Calculated properties

## SiO2(101) (α-cristobalite, 4.9 single silanols/nm²), band of the rock of CH3 bonded to N (the 2nd highest in wavenumber of 4 such; one mode per cell) at the reacting site after the step Hf-O-H* + SiH(NMe2)3 → Hf-O-SiH(NMe2)2* + HNMe2 (earlier: HfCl4 binds at O-H and loses Cl as HCl, then H2O replaces the grafted group's Cl with OH, releasing HCl (three times)), 1.6 nm² surface cell
PBEsol results
remark: such values missed their lab check in r2SCAN+rVV10; the product may have lower forms
harmonic wavenumber: 1220 cm-1

## GaN(10-10), with one NH2 on each top Ga and one H on each top N, band of the antisymmetric N-H stretch of weakly hydrogen-bonded NH2 bonded to Ga and Hf (one mode per cell) at the reacting site after the step N-H* + HfCl4 → N-HfCl3* + HCl, 1.0 nm² cell
r2SCAN+rVV10 results
remark: the product may have lower forms
harmonic wavenumber: 3474 cm-1
harmonic wavenumber with D in place of H: 2556 cm-1

## β-Si3N4(0001) with 6.0 OH and 6.0 NH per nm², band of the O-H stretch of hydrogen-bonded OH bonded to Si (2 modes per cell) at the reacting site before the step O-H* + SiMe3(NMe2) → O-SiMe3* + HNMe2, 1.5 nm² cell
rev-vdW-DF2 results
remark: such values missed their lab check in r2SCAN+rVV10
harmonic wavenumber (intensity-weighted mean): 3446 cm-1

## amorphous InGaZnO4 with 6.9 OH per nm², band of the twist of SiH2 bonded to N and O (mixed with the C-C stretch of CH3 bonded to C; one mode per cell) at the reacting site before the step O-SiH2(NHtBu)* + H2O → O-SiH2(OH)* + tBuNH2 (earlier: SiH2(NHtBu)2 binds at O-H and loses NHtBu as tBuNH2), 1.2 nm² cell
rev-vdW-DF2 results
remark: such values missed their lab check in r2SCAN+rVV10; one small patch, and a learned potential made the glass
harmonic wavenumber: 782 cm-1